Computed values

Formula, Space group, observed, Theory, Result
CsCo2PdCl8, R-3, -, r2SCAN+U+rVV10, electron eff. mass (ab plane) 8.2 m_0; effective mass of electrons along the crystallographic c axis 17 m_0
rhombohedral AgAsSe2, R-3, -, r2SCAN+rVV10, electron eff. mass (ab plane) 0.81 m_0; effective mass of electrons along the crystallographic c axis 0.62 m_0
orthorhombic K4VP2S9, Pna21, -, r2SCAN+rVV10, electron m* (∥ b) 6.0 m_0
trigonal La3Ga5SiO14, P3, -, r2SCAN, electron eff. mass (ab plane) 0.46 m_0; effective mass of electrons along the crystallographic c axis 0.44 m_0
orthorhombic Na2AlVF7, Imma, -, r2SCAN+U, electron m* (∥ b) 0.59 m_0; effective mass of electrons along the crystallographic c axis 0.60 m_0; m_e*[100] 0.61 m_0
Li3ScPu2Te6, C2/m, -, r2SCAN+rVV10, electron mass 3° off the a-axis 7.8 m_0
tetragonal CeHgSbO, P4/nmm, -, r2SCAN, electron eff. mass (ab plane) 0.36 m_0; effective mass of electrons along the crystallographic c axis 6.4 m_0
monoclinic RbKSiTeS2, C2/m, -, r2SCAN+rVV10, effective electron mass at 17° to the a* axis 0.70 m_0; electron m* (∥ b) 0.81 m_0; electron mass 17° off the c-axis 3.1 m_0
monoclinic Mn5V4O12, C2/c, -, r2SCAN+U, effective mass of electrons normal to the (100) plane 3.6 m_0; effective mass of electrons along the crystallographic c axis 13 m_0; electron m* (∥ b) 40 m_0
triclinic CsAlSi3O8, P-1, -, r2SCAN, effective electron mass at 12° to the a* axis 0.46 m_0; electron mass transverse to that direction 0.50 m_0
orthorhombic TmCuS2, Pnma, -, r2SCAN, electron m* (∥ b) 0.31 m_0; effective mass of electrons along the crystallographic c axis 2.4 m_0; m_e*[100] 2.8 m_0
27H-SiC, P3m1, "SiC (4H, P63mc): electron mass = 0.42 m_e (in the basal plane, 300 K, average perpendicular to c), electron mass = 0.33 m_e (along c, M-L direction)", r2SCAN, electron eff. mass (ab plane) 0.35 m_0; effective mass of electrons along the crystallographic c axis 6.0 m_0
monoclinic AgTa2O6, C2/m, -, r2SCAN, electron effective mass m_e* at 15° from the (001) normal 1.0 m_0; electron m* (∥ b) 5.3 m_0; electron mass 15° off the a-axis 8.1 m_0
monoclinic Na3Mg2NpO6, C2/m, -, r2SCAN, electron m* (∥ b) 7.1 m_0; m_e*[100] 7.2 m_0; effective electron mass along c* 49 m_0
rhombohedral Y7RhBr12, R-3, -, r2SCAN+rVV10, electron eff. mass (ab plane) 5.0 m_0; effective mass of electrons along the crystallographic c axis 2.1 m_0
MgAl4O7, C2/c, -, r2SCAN, electron mass 7° off the a-axis 0.41 m_0; electron effective mass m_e* at 7° from the (001) normal 0.42 m_0; electron m* (∥ b) 0.42 m_0